First-principles data

Ni7PtGeSi3 (space group Pm) by PBE => mean distance from Ni to its 13 nearest neighbours 2.618 Å, mean distance from Pt to its 13 nearest neighbours 2.684 Å